First-principles data

With PET-OMat-S (machine-learned potential), we obtain for sulfur substituting for nitrogen (site 4 of 4) in monoclinic Sc$_6$GaN$_7$ (C2/m) (substituted fraction x = 1/21) a ΔE$_{sub}$ of 1.2 eV.

With PET-MAD-S 1.6 (machine-learned potential), we obtain for the neutral gold vacancy in tetragonal Pt$_4$PdAu (P4/mmm) (supercell size: 24 atoms, reference: pure elements) an E$_{form}$ of 0.8 eV.

With r2SCAN, we obtain for the neutral hafnium vacancy in tetragonal HfPt$_6$Ag (P4/mmm) (supercell size: 32 atoms, reference: pure elements) an E$_{form}$ of 5.8 eV.

Calculations on an atomically thin sheet of monoclinic InClBr$_2$ (C2) (3L) with HSE06+D3 yield a theoretical band gap of 4.2 eV.

Calculations on the neutral nitrogen vacancy (next to 1 Ga and 5 Sc) in monoclinic Sc$_3$GaN$_4$ (C2/m) (supercell size: 32 atoms, reference: pure elements) with r2SCAN yield an E$_{form}$ of 3.7 eV.

With LDA, we obtain for the (010) surface of monoclinic Sr$_2$CuGe$_2$ (C2/m) (slab thickness = 8.7 Å) a density of states N(E) averaged over approximately E$_F$ ± 0.2 eV of 0.587 states/eV per atom.

Calculations on the (010) surface of HfPtSi (P21/m) (5.8 Å film) with rev-vdW-DF2 yield a density of states N(E) averaged over approximately E$_F$ ± 0.2 eV of 0.572 states/eV per atom.

Calculations on monoclinic HfW$_3$Pd$_4$Si$_4$ (Pm) with r2SCAN yield a theoretical band gap of 0.0 eV.

Calculations on Na2Ta2SeS3 (P3m1) with PET-OMAD-S (machine-learned potential) yield a G$_H$ of 47.55 GPa, a Hill Young's modulus E$_H$ of 118.2 GPa, a second-order elastic constant C$_{11}$ of 160.6 GPa, a second-order elastic constant C$_{12}$ of 56.85 GPa, a second-order elastic constant C$_{13}$ of 34.30 GPa and a second-order elastic constant C$_{33}$ of 128.2 GPa.

Calculations on GeI2 (R-3m) with HSE06 yield an electron band mass of 0.30 mₑ.

Calculations on titanium substituting for scandium in tetragonal ScIrSn (P4/nmm) (substituted fraction x = 1/8) with r2SCAN yield an a of 4.234 Å, a unit-cell parameter c of 6.641 Å, an average distance from the dopant site to its 9 nearest neighbors of 2.861 Å and a change in average atomic volume of -1.273 %.

Calculations on tetragonal Y$_4$HfTiIr$_2$Si$_4$ (I$\bar{4}$2m) with PBEsol yield a theoretical band gap of 0.0 eV.

Calculations on a sheet of TlF (Pbcm) (2 layers) with r²SCAN+rVV10 yield a cleavage energy E$_{cl}$ of 0.3 J m-2.

Calculations on the (100) surface of tetragonal Y$_2$ScGe$_2$ (P4/mbm) (slab thickness = 10.9 Å) with r2SCAN yield an E$_{vac}$ − E$_F$ of 3.0 eV.

Calculations on the (110) surface of IrNiCu4 (P4/mmm) (9.2 Å film) with r2SCAN yield a surface energy σ of 2.2 J m-2.

Calculations on the neutral tin vacancy (next to 1 Ge and 3 Si) in triclinic Sn$_2$Ge$_5$Si$_9$ (P1) (supercell size: 32 atoms, reference: pure elements) with PET-OMat-S (machine-learned potential) yield an E$_{form}$ of 1.4 eV.

Calculations on tetragonal Mg$_3$Si$_2$ (P4$_3$2$_1$2) with PBEsol yield a frequency of the lowest Γ-point optical mode (negative values denote imaginary frequencies) of 76.20 1/cm.

With r2SCAN, we obtain for a neutral titanium antisite on the cobalt site (site 2 of 4) in trigonal TiWCo$_8$Al$_2$ (P3m1) (supercell size: 36 atoms, reference: pure elements) an E$_{form}$ of -0.3 eV.

Calculations on the (010) surface of ZrRhGe (Pnma) (8.0 Å film) with PBEsol yield an E$_{vac}$ − E$_F$ of 4.3 eV.

With r²SCAN+D4, we obtain for a neutral gold antisite on the silver site in trigonal AuAg (P$\bar{3}$m1) (cell size N$_{atoms}$ = 36) (remark: doubtful) a density of states N(E) averaged over approximately E$_F$ ± 0.4 eV of 0.322 states/eV per atom.

Calculations on lutetium substituting for strontium in tetragonal perovskite strontium hafnium oxide (substituted fraction x = 1/6) with r2SCAN (remark: doubtful: the cell's symmetry or starting geometry may have kept it from a lower structure) yield an average distance from the dopant site to its 8 nearest neighbors of 2.588 Å.

With HSE06, we obtain for the (100) surface of tetragonal BaAg$_4$Sb$_2$ (P4$_2$/mnm) (slab thickness = 8.5 Å) an E$_{vac}$ − E$_F$ of 4.1 eV.

Calculations on tantalum substituting for titanium (12-fold site) in tetragonal Ti$_5$Te$_4$ (I4/m) (substituted fraction x = 1/15) with SG4 yield a density of states N(E) averaged over approximately E$_F$ ± 0.4 eV of 0.736 states/eV per atom.

Calculations on Pt2NiCuAl6 (P3m1) with PBEsol yield a frequency of the lowest Γ-point optical mode (negative values denote imaginary frequencies) of 71.65 1/cm.

Calculations on scandium substituting for molybdenum in δ1-molybdenum mononitride (25% Sc substitution) with HSE12s yield a density of states N(E) averaged over approximately E$_F$ ± 0.4 eV of 0.192 states/eV per atom.

Calculations on the (100) surface of orthorhombic Rb$_2$PdSSe (Imm2) (slab thickness = 5.6 Å) with PBEsol yield a surface energy σ of 0.7 J m-2.

With vdW-DF2, we obtain for calcium substituting for scandium (next to 5 Cl and 1 Co) in rhombohedral Sc$_7$CoCl$_{12}$ (R$\bar{3}$) (substituted fraction x = 1/14) (remark: doubtful: it includes the strain energy of another functional's geometry) a ΔE$_{sub}$ of -0.5 eV.

Calculations on monoclinic SnSi (P2$_1$) with HSE06 yield a formation energy of 0.3 eV per atom.

Calculations on hafnium substituting for calcium in tetragonal CaY$_2$InN (P4/mmm) (25% Hf substitution) with HSE06 yield a density of states N(E) averaged over approximately E$_F$ ± 0.4 eV of 0.272 states/eV per atom.

Calculations on Ni substituting for Cu in SrCuGa2Al (I-4m2) (1 in 5) with PBEsol yield a ΔE$_{sub}$ of -0.1 eV.

Calculations on orthorhombic aluminium oxide (Cmc2$_1$) with SCAN+rVV10 yield a theoretical minimum vertical band gap of 4.823 eV. In experiments on Al2O3 (α, R-3c), the band gap is 8.8 eV (300 K).

With WC, we obtain for the neutral silicon vacancy (next to 3 Zn) in hexagonal La$_2$AuZnSi$_2$ (P$\bar{6}$m2) (supercell size: 24 atoms, reference: pure elements) (remark: doubtful: it includes the strain energy of another functional's geometry) an E$_{form}$ of 2.7 eV.